Ga3Co6Fe (space group No. 11); DFT-r2SCAN; calculated energy band gap: 0.0 eV
HfGeO4 (hafnium germanate) (space group No. 125), (100) facet, 5.1 Å thick film; DFT-HSE06; calculated energy band gap: 5.2 eV
CrLiRb2I6, film with its surfaces parallel to the (10-10) planes, ca. 14 Å thick, in the ordered crystal's own setting, outermost I sites occupied by Cl; DFT-HSE06; calculated energy band gap: 2.1 eV
CoGe2, (100) film, about 7 Å thick, with Pt for the outermost Co; DFT-HSE06; calculated energy band gap: 0.0 eV
NbTa6 (space group No. 148); DFT-HSE06; calculated energy band gap: 0.0 eV
NiAlMoW5 (space group No. 25); HSE03+SOC; calculated energy band gap: 0.0 eV
Sn2ZrS4Se2 (space group No. 12), two-dimensional crystal, 1 ML; r²SCAN+D3(BJ); calculated energy band gap: 1.0 eV
SnNiPd(10-10) (space group No. 189), 18.4 Å thick film; DFT-PBEsol; calculated energy band gap: 0.0 eV